DFT results

At the DFT (PBE) level, NbV2In in Ama2 (-0.75% biaxial strain in the (001) plane) shows an electronic DOS in a window of about ±0.2 eV centered on the Fermi energy of 1.236 states/eV per atom, an E(ε) − E(0) of 1.102 meV/atom and a mean in-plane stress (negative in compression) of -1.631 GPa.
According to DFT (PBE), HfTaSnS6 in P3m1, no. 156 (at 4 GPa) has an electronic DOS in a window of about ±0.2 eV centered on the Fermi energy of 0.246 states/eV per atom.
At the DFT (LDA) level, Pt5Ni3 in Cmm2 (+1% biaxial strain in the (100) plane) shows an electronic DOS in a window of about ±0.2 eV centered on the Fermi energy of 1.832 states/eV per atom, a near-EF spin polarization of -42.91 % and a maximum local spin moment of 0.745 Bohr magnetons.
At the PBEsol+D3(BJ) level, LiCu2 in P-3m1, no. 164 (on the lattice of LiAg2) shows an electronic DOS in a window of about ±0.2 eV centered on the Fermi energy of 0.358 states/eV per atom and a mean carrier speed at the Fermi energy of 8.752 10⁵ m/s.